Computed values

[r²SCAN+rVV10] O₃ adsorbed on GaN(0001) with 3/4 of the surface Ga atoms capped by H, 0.95 intact molecules per nm² (remark: the gap nearly closes, so it's sensitive to the cell and method; the slab has an unscreened polarization field; at best metastable, as a reacted form is lower in r2SCAN+rVV10; a bond of the surface opens): closest bonding distance of adsorbate O to surface Ga = 1.97 angstrom, largest change in oxygen-oxygen bond length on adsorption = 0.092 angstrom
[PBEsol] a 6-atom Pt cluster on monolayer 1T-PtSe2, lowest form found, unreacted with the surface (remark: the same calculation in r2SCAN+rVV10 missed its lab check; rests on an intact structure that is metastable against reacting with the surface; the program warned about an electronic state): E_b/n relative to isolated gas-phase atoms (positive = bound) = 4.67 eV
[HSE06+D3(BJ)//r²SCAN+rVV10] isolated Ni atom on bare Si(100) with tilted surface dimers in p(2×2) order (remark: the same calculation in r2SCAN+rVV10 missed its lab check on metal adatoms; the adatom is metastable, as it's lower once it enters or rearranges the surface; it lies within the top layers, so is no ordinary adatom; D3's coefficients switch near this geometry): ΔE_ads from the free atom (negative = exothermic) = -2.753 eV
[r²SCAN+rVV10] O vacancy with 2 N in place of 2 O beside it near the interface of amorphous HfO2 on monolayer MoS2, at a depth of 1.1 Å in amorphous HfO₂ from interface 1 (remark: one site in one model; a metastable level in HSE06; involves a charge at which two N have bonded as N2 or its anion; the defect moves or rebonds away from this site; includes a wider rearrangement of the stack; the same calculation in HSE06 missed its lab check): trap level E_t(+6/+5) measured from E_V of the MoS₂ monolayer = 1.20 eV, trap level E_t(+5/+4) measured from E_V of the MoS₂ monolayer = 1.07 eV
[HSE06 ΔSCF on r²SCAN+rVV10 geometries] clean monoclinic HfO₂(001) surface, C atom (in C6H15O3Si; bonded to 2 H, O and C; C-O 1.45 Å, C-C 1.51 Å; one of 2 alike) of reacted Si(OEt)4 (split into C6H15O3Si (on Hf and O) and C2H5O (on Hf)), θ = 0.95 nm⁻² (remark: not checked against measurements; the surface is metastable, as it has a lower form; other products may be lower): C 1s binding energy shift relative to gas-phase Si(OC2H5)4 (C bonded to 2 H, O and C) = 0.70 eV
[r²SCAN+rVV10] La/Na co-substituted Sr₄Ti₃O₁₀ (Ruddlesden-Popper phase, 1 La and 1 Na replacing Sr in 2 f.u.), most stable arrangement identified, P1 cell fully relaxed at 0 GPa (remark: not checked against measurements; the Ruddlesden-Popper cell can't hold tilts that may lower it): O weight at the valence band maximum (VBM) = 0.97, Ti weight at the conduction band minimum (CBM) = 0.95
[rev-vdW-DF2//r²SCAN+rVV10] Co(0001) surface, no adsorbates or surface termination groups, reaction W(CO)6 → W(CO)5* + CO* (dissociative adsorption), 0.84 nm² surface cell (remark: not checked against measurements): adsorption energy before reaction, E(adsorbed) − E(separated) = -2.45 eV, reaction energy with the separated reactants as the zero of energy, to the product = -2.56 eV, reaction energy relative to the separated reactants, product at the best site found = -2.78 eV
[HSE06] β-N₄Si₃, pair made of a C atom occupying a Si lattice site and a Ti atom occupying a Si lattice site, μ_tot(q = +1) = 1 μB, μ_tot(q = 0) = 0 μB, q = 0 in a metastable atomic configuration (remark: from an extrapolated curve; such barriers missed their lab check, and real ones can be far lower): classical hole trapping barrier from configuration-coordinate potential energy curves, defect charge 0 before capture = 0.02 eV
[r2SCAN] beta-Ga₂O₃ in C2/m, monoclinic, pair made of a Hf atom occupying a Ga lattice site and a N atom occupying an O lattice site, charge 0, on the O site with 4 Ga at 1.87 to 2.07 Å and the Ga site with 6 O at 1.94 to 2.07 Å, atom: N with 3 Ga at 1.86 to 2.00 Å and 1 Hf at 2.10 Å, part of the defect: N Bader charge q (ground state) = -1.64 e
[HSE06 at r²SCAN's lattice] C-type O₃Sc₂, pair made of a Zr atom occupying a Sc lattice site and the H interstitial, charge 0, C1 symmetry, local vibrational mode: the 3rd highest of 3: harmonic frequency calculated in the 80-atom host supercell with one k-point = 857 cm⁻¹
[r²SCAN+rVV10] amorphous InGaZnO₄ with a surface OH density of 6.9 nm⁻², band of the bend of OH bonded to Ga and Hf (the lower in wavenumber of 2 such; one mode per cell) at the reacting site after the step O-H* + HfCl4 → O-HfCl3* + HCl, cell area 1.2 nm² (remark: not checked against measurements; one small patch, and a learned potential made the glass; the product may have lower forms): IR intensity per cell from the dynamic dipole normal to the surface = 7.1 km/mol
[PBEsol (partly with r²SCAN force constants) + T-matrix and Boltzmann transport] cubic InP in F-43m, cubic, Au interstitial, +1 charge state, excluding phonon scattering by free carriers (remark: the same calculation in r2SCAN missed its lab check on dopants that give free carriers; the defect's scattering is probably a little low; rough, as an atom is too loosely held to be harmonic): defect concentration at which κ_latt(300 K) is 10% below its defect-free value = 8.6e+17 per cm³, defect concentration at which κ_latt(300 K) is 50% below its defect-free value = 1.6e+19 per cm³
[r2SCAN] Ti substituting for Al at the coincidence interface of Al3Sc(111) with N-terminated TiN(111), one solute atom per 0.87 nm², matched at 1:4 surface cells, rotated by 0°, TiN strained by -3.4% and -3.4% (remark: this method missed its lab check; an idealized interface, with no sites tried inside the TiN; the conductor would break within itself first): change in Griffith work of interfacial separation per solute atom (Rice-Wang, negative if embrittling), solute on the Al₃Sc fracture surface = 1.61 eV, change in ideal work of separation per unit area on solute segregation, solute remaining on the Al₃Sc surface = 0.30 J/m2
[RPBE//r²SCAN+rVV10] sphalerite-type ZnS(110), clean surface, etch step (*F)(*S)(*SH)ZnF → the surface without it + ZnF2(g) (ZnF2 leaving; once the site has reacted with 2 HF), 1.22 nm² surface cell (remark: not checked against measurements): E_rxn to the isolated products = 0.48 eV
[HSE06] near-interface O vacancy in Si₂N₂O/Si(001), 1.9 Å deep in the a-Si₂N₂O layer measured from interface 1, bonded to 2 Si (remark: one site in one model; one charge is only metastable; this method missed its lab check; includes rebonding): mass-weighted structural difference between the equilibrium geometries in charge states +1 and 0 = 8.3 amu^½ Å
[HSE06 ΔSCF on r²SCAN geometries] amorphous ternary oxide containing indium and gallium in a mole ratio of 1 to 1, O atom (neighbours Ga at 1.98 Å (which has 5 O), In at 2.03 Å (4 O), In at 2.16 Å (5 O); 2.78 Å from the defect) at an O vacancy (charge +2; the missing O was bonded to 1 In and 2 Ga; nearest metals In at 2.4 Å, Ga at 2.9 Å, In at 3.3 Å, Ga at 3.4 Å and Ga at 3.5 Å) (remark: not checked against measurements; a learned potential made the glass; includes a lasting rearrangement of the glass; without the cell's charged background, about 0.2 eV higher per unit of positive charge): O 1s core-level shift (CLS) from the mean O binding energy in the pristine film = 0.05 eV
[LAK with a full core hole on r²SCAN geometries] amorphous indium gallium zinc oxide with an atomic ratio of In:Ga:Zn = 2:3:1, O atom (neighbours Ga at 1.88 Å (which has 4 O), Zn at 2.09 Å (4 O), In at 2.21 Å (5 O), Ga at 2.23 Å (5 O); 2.1 Å from the defect) at an O vacancy (charge +2; the missing O was bonded to 1 In and 2 Ga; nearest metals In at 2.0 Å, Ga at 2.3 Å, Ga at 2.5 Å, Ga at 3.5 Å and Ga at 3.7 Å) (remark: such values missed their lab check; a learned potential made the glass; includes a lasting rearrangement of the glass): defect-induced shift of the same atom's O K-edge onset = -0.64 eV, ΔE_centroid (O K-edge XAS, relative to the same atom without the defect) = -0.53 eV
[r²SCAN+rVV10 on rescaled r²SCAN geometries] AlN₂Ti in I4₁/amd, tetragonal, bound He–vacancy pair, with the vacancy on the N site,, He, neighbours: 2×Ti, 1×Al, 3×N (remark: not checked against measurements): interstitial He–vacancy binding energy without zero-point correction (positive = attractive) = 1.44 eV, E_b(He–vacancy) for interstitial He (positive = bound, incl. r²SCAN ZPE) = 1.48 eV
[DD-PBE0 on HSE06 geometries] w-AlN, pair made of a Sc atom occupying an Al lattice site and a N self-interstitial, charge +2, spin 1/2, about Cs symmetry, nucleus: N with 1 N at 1.18 Å, 1 Al at 1.93 Å and 1 Sc at 2.34 Å, part of the defect and with the most spin, mean of 2 alike: isotropic ¹⁴N hfcc = 14.8 MHz, dipolar hyperfine coupling T of ¹⁴N (A∥ = A_iso + 2T) = 23.1 MHz, C_Q(¹⁴N) = 4.98 MHz, atomic spin population (Voronoi partitioning) = 0.398 electrons
[r2SCAN] amorphous indium gallium zinc oxide with an atomic ratio of In:Ga:Zn = 1:3:6, O atom (bonded to 2 Ga and 1 Zn; 2.75 Å from the defect) at an O vacancy (charge 0; the missing O was bonded to 1 In, 1 Ga and 2 Zn; nearest metals In at 1.6 Å, Ga at 1.9 Å, Zn at 2.1 Å, Zn at 2.1 Å and Zn at 3.5 Å) (remark: such values missed their lab check; a learned potential made the glass): nuclear quadrupole coupling constant C_Q of ¹⁷O = 5.03 MHz, EFG asymmetry parameter η = 0.26
[HSE06] argutite (GeO₂), pair made of an As atom occupying a Ge lattice site and a Sb atom occupying a Ge lattice site, ground-state configuration in each charge state (remark: the pair may not be bound; not checked against measurements): change in defect formation energy at -1.5% volumetric strain under hydrostatic deformation, charge state +2, Fermi level at the VBM = 154 meV, change in defect formation energy at +1.5% volumetric strain under hydrostatic deformation, charge state +2, Fermi level at the VBM = -151 meV, change in defect formation energy at -2% biaxial strain in the (001) plane for charge state +2, with the Fermi level at the VBM = 226 meV, change in defect formation energy at +2% biaxial strain in the (001) plane for charge state +2, with the Fermi level at the VBM = -270 meV, formation energy change ΔE_form at the VBM for defect charge +2 (uniaxial stress ∥ [100], -1% strain) = 19 meV, formation energy change ΔE_form at the VBM for defect charge +2 (uniaxial stress ∥ [100], +1% strain) = -48 meV
[LDA] Ge/Ce co-substituted Pca2₁ Hf₀.₅Zr₀.₅O₂ (Ge on 3.12% of cation sites, Ce on 3.12% of cation sites), zero stress, one Hf₁₅Zr₁₅GeCeO₆₄ special quasirandom structure (SQS) (remark: not checked against measurements): a-axis lattice constant = 5.210 angstrom, b-axis lattice constant = 5.001 angstrom, c-axis lattice parameter = 5.023 angstrom
[r²SCAN on HSE06 geometries] zinc-blende GaP in F-43m, cubic, pair made of a S atom occupying a P lattice site and a Ga-site vacancy, charge 0, spin 1, about C3v symmetry, nucleus: S with 3 Ga at 2.35 Å, part of the defect, 3.81 Å from the atom with the most spin (remark: the isotropic part lacks core polarization): ³³S hfcc a_iso = -0.87 MHz, ³³S axial hyperfine coupling constant b (where A∥ = a + 2b) = -0.06 MHz
[rev-vdW-DF2] SiH₄ adsorbate on a tetragonal MoSi₂(112) slab with Si termination and a pre-existing F adlayer of 16.9 atoms nm⁻², surface cell area 1.24 nm² (remark: this method missed its lab check on clean surfaces; the surface itself rearranges; the layer has a lower arrangement that the search missed; may include a further rebuilding of the surface): adsorption energy E_ads (negative = bound) = -0.23 eV, ΔΔE_ads vs. clean surface (positive = weaker binding) = -0.01 eV
[LDA] polar o-HfO₂ with 12.5% of the cations replaced by Ce, Hf₂₈Ce₄O₆₄ SQS supercell, one configuration, matched to the polar phase's (111) plane at -2% biaxial strain, own lowest-energy orientation (remark: not checked against measurements): shortest lattice parameter of the pseudocubic cell = 5.011 angstrom, middle pseudocubic lattice parameter = 5.034 angstrom, longest pseudocubic lattice parameter = 5.168 angstrom
[r2SCAN] amorphous indium gallium zinc oxide with an atomic ratio of In:Ga:Zn = 1:4:1, Ga atom (bonded to 4 O; to 5 O without the defect; 2.36 Å from the defect) at an O vacancy (charge +2; the missing O was bonded to 2 Ga and 1 Zn; nearest metals Ga at 2.1 Å, Ga at 2.4 Å, Ga at 2.8 Å, Ga at 3.0 Å and Zn at 3.2 Å) (remark: not checked against measurements; a learned potential made the glass; without the cell's charged background, about 0.2 eV higher per unit of positive charge; with the core hole its sign may differ): initial-state Ga 1s core-level shift (CLS) from the mean Ga binding energy in the defect-free film = 0.02 eV, change in the atom's initial-state Ga 1s binding energy on introducing the defect = 0.46 eV
[HSE06] zinc-blende AsGa, pair made of a S atom occupying an As lattice site and an As-site vacancy, net spin moment: 1 μB for charge +1, 0 μB for charge 0 (remark: one charge is never the lowest (negative U); one vibration describes it poorly; from an extrapolated curve; such barriers missed their lab check, and real ones can be far lower): Marcus barrier height for hole trapping at the defect with charge 0 = 0.00 eV
[ωB97M-V//r²SCAN+rVV10] alpha-cristobalite SiO₂ (101) surface, single silanol coverage 4.9 /nm², reaction O-Cu(dmap)* + HCOOH → O-Cu(O2CH)* + Hdmap (co-reactant's ligand exchange; following O-H* + Cu(dmap)2 → O-Cu(dmap)* + Hdmap; the grafted Cu is bonded to one O and one OH of the surface; dmap = 1-dimethylamino-2-propoxo), 1.63 nm² surface cell (remark: not checked against measurements; the reference surface relaxed to a lower form): adsorption energy before reaction, E(adsorbed) − E(separated) = -0.83 eV, ΔE_rxn from the separated reactants to the separated products, at the most favourable site found = 0.91 eV
[G0W0@ωB97X-D3(BJ)//ωB97X-D3(BJ)] gaseous AlH(nPr), name: hydrido(propyl)aluminium (remark: not checked against measurements): ionization energy of occupied level 1, counted from the highest, degenerate levels grouped = 7.5 eV, ionization energy of occupied level 2, counted from the highest, degenerate levels grouped = 9.8 eV, ionization energy of occupied level 3, counted from the highest, degenerate levels grouped = 10.3 eV, ionization energy of occupied level 4, counted from the highest, degenerate levels grouped = 12.3 eV, ionization energy of occupied level 5, counted from the highest, degenerate levels grouped = 12.3 eV, ionization energy of occupied level 6, counted from the highest, degenerate levels grouped = 12.5 eV
[DD-PBE0 on HSE06 geometries] tetragonal O₃SrTi in I4/mcm, tetragonal, Co atom occupying a Ti lattice site, charge 0, spin 1/2, about C1 symmetry, nucleus: Co with 6 O at 1.82 to 1.95 Å, part of the defect and with the most spin (remark: some of the distortion may be the host's own): atomic spin population (Voronoi partitioning) = 0.920 electrons
[r²SCAN-D4//ωB97X-D3(BJ)] gas-phase dissociation Ru(CO)3(NCMe) → Ru(CO)2(NCMe) + CO, NCMe: acetonitrile (remark: not checked against measurements): bond dissociation energy at 0 K = 1.53 eV
[PBEsol ΔSCF on r²SCAN+rVV10 geometries] bare (10-10) facet of hexagonal wurtzite ZnO, O atom (bonded to C, and to Zn of the surface) of intact adsorbed HCOOH, θ = 0.75 nm⁻² (remark: at best metastable, as a reacted form is lower): O 1s binding energy (referenced to the vacuum level of the adsorbate-free surface, calibrated to one measured line) = 536.19 eV, O 1s relative binding energy (substrate line set to zero) = 0.58 eV